Formula	System	Functional	Remark	Result
bare (010) face of beta-Ga2O3	Cl atom (in Cl3Ti; bonded to Ti) of the adsorbed product of the step TiCl4 → TiCl3* + Cl*, coverage 0.73 per nm²	r2SCAN ΔSCF on r2SCAN+rVV10 geometries	its lab check passed, but had no case like this; the surface is metastable, as it has a lower form; the product may have lower forms	BE(Cl 2p3/2) relative to E_vac of the surface prior to adsorption (single-line experimental calibration) 205.03 eV
amorphous Ga-Zn oxide (Ga:Zn = 1:1)	O atom (bonded to 1 Ga and 2 Zn; 2.81 Å from the defect) at an O vacancy holding two H (charge +2; as one H on metal and a hydroxyl; the missing O was bonded to 1 Ga and 2 Zn; nearest metals Ga at 1.7 Å, Zn at 2.1 Å, Zn at 2.1 Å, Zn at 2.9 Å and Zn at 3.8 Å)	HSE06 on r2SCAN geometries	such values missed their lab check; a learned potential made the glass; the sign means little, as η is near 1	C_Q (e²qQ/h) of ¹⁷O 4.83 MHz
reaction Co(EtCp)2(g) + 28 H2O(g) → Co(s) + 14 CO2(g) + 37 H2(g)	-	r2SCAN+rVV10//rev-vdW-DF2	this method missed its lab check, putting depositions too far uphill	ΔEel for the reaction 16.24 eV; ΔG_rxn (200 °C, each gas at 1 bar) -1.38 eV; ΔG_rxn (300 °C, each gas at 1 bar) -3.69 eV; ΔG_rxn (400 °C, each gas at 1 bar) -6.10 eV
aqueous conversion of [Sn(C6H6O7)(H2O)] (distorted seesaw, singlet, ligand bound by 1 alcohol OH and 2 carboxyl O, protonated at carboxyl O and coordinated alcohol O) to [Sn(C6H6O7)] (trigonal pyramidal, singlet, ligand bound by 1 alcohol OH and 2 carboxyl O, protonated at carboxyl O and coordinated alcohol O)	balanced by liquid water; ligand, in any protonation state: citrate	r2SCAN-D4/SMD//B3LYP-D4 with no outer waters	not checked against measurements	standard Gibbs energy change at 25 °C 5.3 kJ/mol
organosilicate glass (SiCOH) with one methyl group to three Si (modelled as Si30C10O55H30)	reaction Si-O + H2S → Si-SH + H-O of one molecule with one Si-O bond, at one 1.62 Å bond picked for a low transition state, with the attacked Si bonded to 4 O, and the leaving O to 2 Si at an angle of 122° to the bond	PBE0-D3(BJ) on r2SCAN+rVV10 geometries	the same calculation in r2SCAN+rVV10 missed its lab check on reaction energies; the glass is a bond-switching model	reaction energy ΔE referenced to the isolated molecule and the bare glass, negative if favorable 0.37 eV
(0001) GaN capped with HfO2	N atom (bonded to 3 Ga at 1.90 to 1.92 Å and 1 Hf at 2.61 Å; 0.0 Å from the defect's centre; 0.9 Å into the GaN from the interface at the N face (000-1) of GaN) at an N dangling bond (backed by three Ga) (charge -1; 0.9 Å into the GaN from the interface at the N face (000-1) of GaN) in a stack	HSE06 hybrid DFT	one small model of the interface	ground-state IAO charge of N -0.92 e
one Ni adatom on adsorbate-free wurtzite ZnO(10-10)	-	r2SCAN+rVV10	this method missed its lab check on barriers; the adatom is metastable, as it's lower once it enters or rearranges the surface	minimum activation energy for surface diffusion by hopping 0.314 eV; hopping barrier in the direction with the second-lowest diffusion barrier 1.319 eV
diamond cubic Si	Se-H pair (Se_Si–H_i), charge 0, spin 1/2, about C3v symmetry, nucleus: Se with 3 Si at 2.45 Å, part of the defect, 2.45 Å from the atom with the most spin	PBEsol on HSE06 geometries	the cell is far too small for this state	integrated spin magnetization in the atom's Voronoi volume 0.041 electrons
amorphous InGaZnO4 with a low mass density of 5.24 g cm⁻³	H atom (neighbours In at 1.78 Å (which has 4 O), Zn at 1.88 Å (4 O); nearest O at 2.44 and 2.65 Å) at an O vacancy holding one H (charge 0; as H on metal; the missing O was bonded to 2 In and 2 Zn; nearest metals In at 2.0 Å, Zn at 2.2 Å, Zn at 2.2 Å, In at 2.2 Å and Ga at 2.7 Å)	LAK on r2SCAN geometries	not checked against measurements; a learned potential made the glass; it may ionize in a larger cell; this form is never the stable one in HSE06	¹H a_iso 20.7 MHz; principal value of A(¹H) with the smallest magnitude 17.5 MHz; intermediate-magnitude principal value of the ¹H hyperfine tensor 18.3 MHz; ¹H hyperfine coupling tensor principal component (largest in magnitude) 26.2 MHz
an extra Ni atom in amorphous Si4O5N2	charge +2, Fermi level at mid-gap, mean over cells' lowest sites	DD-PBE0 on r2SCAN geometries	not checked against measurements; a learned potential made the glass	solution energy relative to an isolated Ni atom -0.90 eV
clean (001) surface of germanium with 2×1 periodicity	reaction NH3(g) → NH2* + H* (dissociative adsorption; NH2 goes to the Ge atom and H to the Sn atom) at neighbouring atoms of two dimers in one row (bare Ge and bare Sn), 2.56 nm² cell	RPBE//r2SCAN+rVV10	r2SCAN+rVV10 missed its lab check on barriers	surface reaction barrier from the adsorbed reactant, E_act 1.55 eV; ETS relative to separated reactants 0.92 eV; reverse reaction barrier 0.67 eV
post-reactive complex for Ir(CH3)F5 + Al(CH3)3 → Ir(CH3)2F4 + Al(CH3)2F (ligand exchange, gas phase)	quartet	ωB97X-D3(BJ)	-	Al-F internuclear distance for the bond formed in going from reactants to products 1.67 Å; Mayer bond order (MBO) of the Al–F bond created during the reaction 1.07
HBr adsorbed on hydroxylated monoclinic ZrO2(-111), with 2.3 terminal OH, 2.3 bridging OH and 2.3 H2O per nm²	coverage 0.75 per nm², intact	ωB97M-V//r2SCAN+rVV10	not checked against measurements; at best metastable, as a reacted form is lower in r2SCAN+rVV10	electronic adsorption energy ΔE_ads, exothermic negative -0.44 eV
reaction Ti(N(CH3)2)2Cl2* → Ti(N(CH3)2)Cl2* + N(CH3)2* on Al-terminated Al3Ti(110) precovered with 2.9 CH3CH(CH2)CH3 per nm²	1.4 nm² cell	rev-vdW-DF2	this method missed its lab check on clean surfaces' barriers; the layer rearranges into a higher form than its reference, and a lower one may exist; the search may have missed a lower arrangement of the layer	activation energy from the adsorbed reactant 0.74 eV; transition-state energy referenced to the vapour-phase reactant -0.35 eV; transition-state energy relative to that on the clean surface, both referenced to the gas phase 1.17 eV
gas-phase dissociative ionization e⁻ + GaMe2(iPr-amd) → GaMe2 + iPr-amd⁺ (rearranged) + 2 e⁻	iPr-amd: N,N'-diisopropylacetamidinato	B2GP-PLYP-D3(BJ)//ωB97X-D3(BJ)	not checked against measurements	thermochemical onset at 0 K 9.88 eV
amorphous In2O3	reaction In-O + H2 → In-H + H-O of one molecule with one In-O bond, at one 2.05 Å bond picked for a low product, with the attacked In bonded to 5 O, and the leaving O to 3 In at angles of 100° and 141° to the bond	rev-vdW-DF2 on r2SCAN+rVV10 geometries	the same calculation in r2SCAN+rVV10 missed its lab check on reaction energies; a learned potential made the glass; other bonds change too; the search is unsure in glasses with a metal; reducing the cations instead may be far more favourable; the attacked bond doesn't fully break	reaction energy ΔE referenced to the isolated molecule and the bare glass, negative if favorable -0.34 eV